DFT results

We ran HSE12 on tetragonal Fe$_2$Pt$_5$Zn in I4/mmm (spins antiparallel between neighbouring (110) planes) and found that its computed band gap is 0.0 eV.

We ran PET-OMat-S (machine-learned potential) on Ti2Si3 in P-4c2 and found that its lowest zone-center optical phonon frequency (negative if imaginary) is 60.37 cm⁻¹.

When C16H4Cl4N4 in P-1 (+1% biaxial strain in the (010) plane, other dimensions held) is calculated with GW (G₀W₀@HSE06), the computed band gap is 3.4 eV.

We ran PBEsol on cubic ReAl in Pm-3m (using the MnAl cell parameters) and found that its bulk modulus is 390 GPa.

When PdGeS2Se in C2/m (+0.75% biaxial strain in the (010) plane) is calculated with rev-vdW-DF2, the cell volume per atom is 23 Å^3/atom.

We ran PET-OMAD-S (machine-learned potential) on orthorhombic Sc$_3$BiTe$_2$ in Immm and found that its cell volume per atom is 25 Å^3/atom.

We ran r²SCAN on tetragonal InGa$_2$AlP$_4$ in I-4 and found that its cell volume per atom is 22 Å^3/atom.

When orthorhombic MnCoSb$_3$ in Cmmm is calculated with rev-vdW-DF2, the total magnetic moment per atom is 0.6 μB per atom.

We ran PBEsol on orthorhombic In$_4$AlP$_4$Sb in Imm2 and found that its lowest zone-center optical phonon frequency (negative if imaginary) is 35.24 cm⁻¹.

When tetragonal Mg$_2$GaO$_4$ in I4/mmm is calculated with RPA@r²SCAN, the formation energy per atom is -2.0 eV/atom.

We ran PBEsol on triclinic CaGe$_2$O$_5$ (-0.75% (001) biaxial strain) and found that its computed band gap is 2.8 eV.

When orthorhombic TaWIrPt$_5$ in Amm2 is calculated with HSE06, the computed band gap is 0.0 eV.

When tetragonal Ta$_2$Cr in I4/mmm (uniaxial strain ε = -0.5% along [110]) is calculated with PBEsol+DMFT, the largest lasting magnetic moment of any d shell in the paramagnetic regime is 0.303 Bohr magnetons, the largest instantaneous d-shell magnetic moment is 1.868 Bohr magnetons and the quasiparticle mass enhancement factor m*/m$_b$ is 1.170.

We ran HSE06 on Cu2CdGeSeS3 in Cm (Cm order with 50% unlike pairs) and found that its D$_{calc}$ is 4.826 g cm⁻³, its average nearest-neighbor distance is 2.314 angstrom, its lattice parameter a is 11.01 angstrom, its b is 7.757 angstrom, its unit-cell parameter c is 7.853 angstrom and its conventional unit-cell parameter β is 90.37 °.

When rhombohedral ZnMn$_2$TiO$_6$ in R3 is calculated with r²SCAN, the effective mass of electrons is 2.20 m₀.

When rhombohedral PtCo$_2$Ni$_2$Al$_5$ in R3m is calculated with LDA (remark: doubtful), the largest local magnetic moment (spin contribution) is 0.001 Bohr magnetons.